Calculations on an O atom (bonded to 1 In and 3 Zn; 3.04 Å from the defect) at an O vacancy (charge +2; the missing O was bonded to 1 Ga and 2 Zn; nearest metals Ga at 2.5 Å, Zn at 2.8 Å, Zn at 2.9 Å, In at 3.0 Å and Ga at 3.7 Å) in InGaZnO4 in a low-density amorphous state at 4.75 g/cm³ with HSE06 on r2SCAN geometries (remark: such values missed their lab check; a learned potential made the glass) yield a ¹⁷O quadrupole coupling constant (C_Q) of -2.82 MHz.